{"compound": "In2B2N3P", "space_group": "P-6m2, no. 187", "method": "PBE", "theoretical band gap [eV]": 0.0}